Calculated properties

According to hybrid DFT (HSE06), an Si2=N• dangling bond near the Si₃N₄/polar Al₀.₂₅Ga₀.₇₅N interfaces (4.8 Å into the amorphous Si3N4 from interface 2, the N face, (000-1), of Al0.25Ga0.75N against Si3N4, total charge 0, reaction: N-H → bare N + H on a nearby anion) (remark: one path at one site in one model; not checked against measurements) has an energy of the initial state relative to the neutral passivated site alone of 0.26 eV, an energy of the transition state relative to the neutral passivated site alone of 0.45 eV and an energy of the final state relative to the neutral passivated site alone of 0.07 eV.